DFT results

## Mn3CrSe8 (R-3m)
r²SCAN+SOC results
MAE per unit volume: 0.49 MJ/m³
magnetic anisotropy energy (MAE): 0.20 meV per magnetic atom
μ₀H_a: 2.4 T

## chalcopyrite zinc tin phosphide, gadolinium substituting for zinc, at the defect's most favorable μ limit
r²SCAN with HSE06 band edges results
formation energy in the +1 charge state with the Fermi level at the valence band maximum: 1.37 eV

## TiMn2 (P63/mmc)
r²SCAN+SOC results
MAE per unit volume: 0.38 MJ/m³
magnetic anisotropy energy (MAE): 0.050 meV per magnetic atom

## Ti4Ir2Zn3 (C2/m), 193Ir Mössbauer spectrum
DFT (r2SCAN) results
Ir quadrupole splitting: 1.63 mm/s
principal component of the electric field gradient at the iridium site: 10.5 ×10²¹ V/m²
EFG asymmetry parameter η at the Ir site: 0.18

## BiSbTe3 (R3m)
r²SCAN+SOC results
remark: The undoped crystal's own electrons and holes change the coefficient by 10 μV/K or more up to 10¹⁹ per cm³ at 300 K, up to 10²⁰ at 600 K and up to 10²⁰ at 900 K, and the second set's often at heavier doping and lower temperature too. Those values hang on the gap, and on giving electrons and holes the same relaxation time. r2SCAN usually makes a gap too narrow. HSE06 gives these bands a gap of 0.06 eV
intrinsic Seebeck coefficient along the a axis at 300 K: 1 μV K⁻¹
intrinsic Seebeck coefficient along the a axis at 600 K: 4 μV K⁻¹
intrinsic Seebeck coefficient along the a axis at 900 K: 0 μV K⁻¹

## Co3Ge2 (R-3m), neutral germanium-site vacancy, 6c site (0, 0, 0.12), under Ge-rich conditions
DFT (r2SCAN) results
remark: ends as Co on Ge's site, 4.3 Å from a vacancy of Co
total magnetic moment change ΔM: 4.5 μB

## potassium hexafluoroiridate(V) (KIrF6) (R-3)
DFT (r2SCAN) results
magnitude of C_Q(Ir): 916 MHz
max. NQR freq. (Ir): 461 MHz

## Ga1.5Fe0.5O3 (R-3c), randomly mixed alloy
r²SCAN+U results
spin magnetisation per atom: 0.00 μB per atom

## 8H-silicon carbide (P63mc)
DFT (r2SCAN) results
vibrational Helmholtz energy A_vib at 1000 K: -50 meV atom⁻¹

## YPd5Au2 (I4/mmm), 197Au Mössbauer spectrum
DFT (r2SCAN) results
Au quadrupole splitting: -0.07 mm/s
principal component of the electric field gradient at the gold site: -0.62 ×10²¹ V/m²
EFG asymmetry parameter η at the Au site: 0.00

## VCo2Pt8 (C2/m)
r²SCAN+SOC results
magnetic anisotropy energy (MAE): 1.7 meV per magnetic atom

## Co3Ru (P-6m2)
DFT (r2SCAN) results
vibrational Helmholtz energy A_vib at 298 K: -9 meV atom⁻¹

## La3AgO6 (P2/m), free holes
HSE06+SOC results
Seebeck coefficient at 600 K and a carrier concentration of 1e+18 cm⁻³: 750 μV K⁻¹
Seebeck coefficient at 600 K and a carrier concentration of 1e+19 cm⁻³: 551 μV K⁻¹
Seebeck coefficient at 600 K and a carrier concentration of 1e+20 cm⁻³: 355 μV K⁻¹
Seebeck coefficient at 600 K and a carrier concentration of 1e+21 cm⁻³: 175 μV K⁻¹

## Ag2Zr(SeO3)2F2 (Cmce), V on Zr's site
r²SCAN with HSE06 band edges results
E_ZPL (electron capture, initial charge 0): 2.18 eV
relaxation energy for electron capture in charge state 0: 1.12 eV
average phonon energy for electron capture in charge state 0: 56 meV
classical barrier height E_b for radiationless electron capture at defect charge 0: 0.25 eV
emission maximum assuming radiative electron capture by a center of charge 0: 1.06 eV
spectral width of the emission at T = 300 K (e⁻ capture, initial q = 0): 0.66 eV

## Ac2HgOsO8 (C2/m), 189Os Mössbauer spectrum
DFT (r2SCAN) results
quadrupole coupling eQV_zz at the Os site: 5.29 mm/s
principal component of the electric field gradient at the osmium site: 7.43 ×10²¹ V/m²
EFG asymmetry parameter η at the Os site: 0.25

## Fe2Ni3Ir (P21/m)
r²SCAN+SOC results
orbital moment μ_L of Ir for spins parallel to [1 0 0.57]: 0.108 μB
μ_orb of Ir (spins ∥ b): 0.094 μB

## La6N4Te (Cmcm)
DFT (r2SCAN) results
volume: 22.3 Å^3/atom

## Ti8V2Fe (C2/m)
r²SCAN+SOC results
MAE per unit volume: 0.022 MJ/m³
magnetic anisotropy energy (MAE): 0.0083 meV per magnetic atom

## Ba3Sb2O (Pbam)
r²SCAN+SOC results
remark: The undoped crystal's own electrons and holes change the coefficient by 10 μV/K or more up to 10¹⁸ per cm³ at 600 K and up to 10¹⁹ at 900 K, and the second set's often at heavier doping and lower temperature too. Those values, of which some even have their sign reversed, hang on the gap, and on giving electrons and holes the same relaxation time. r2SCAN usually makes a gap too narrow. HSE06 gives these bands a gap of 0.90 eV
undoped Seebeck coefficient at 900 K: -84 μV K⁻¹

## CrRh2Pt8 (C2/m)
r²SCAN+SOC results
MAE per unit volume: 0.46 MJ/m³
magnetic anisotropy energy (MAE): 0.47 meV per magnetic atom

## VMn5Si2 (R-3m)
r²SCAN+SOC results
MAE per unit volume: -0.049 MJ/m³
magnetic anisotropy energy (MAE): -0.0045 meV per magnetic atom

## Sr2Ir2Zn3 (C2/m)
DFT (r2SCAN) results
principal component of the electric field gradient at the iridium site: 25.1 ×10²¹ V/m²
EFG asymmetry parameter η at the Ir site: 0.56

## Fe3NiAs4 (Pm)
r²SCAN+SOC results
MAE per unit volume: 0.14 MJ/m³
magnetic anisotropy energy (MAE): 0.032 meV per magnetic atom

## Ca3SnTe4 (P4/mmm)
r²SCAN+SOC results
remark: The undoped crystal's own electrons and holes change the coefficient by 10 μV/K or more up to 10¹⁸ per cm³ at 900 K, and the second set's often at heavier doping and lower temperature too. Those values hang on the gap, and on giving electrons and holes the same relaxation time. r2SCAN usually makes a gap too narrow. HSE06 gives these bands a gap of 0.86 eV
intrinsic Seebeck coefficient along the a axis at 300 K: 160 μV K⁻¹
undoped c-axis Seebeck coefficient at 300 K: -1124 μV K⁻¹